Calculated properties

At the r²SCAN+rVV10 level, o-ZrO₂ (Pca2₁, polar) ((111) film, biaxial in-plane strain of -2%) shows a mean Born charge of zirconium of 5.38 e and a mean Born charge of oxygen of -2.69 e.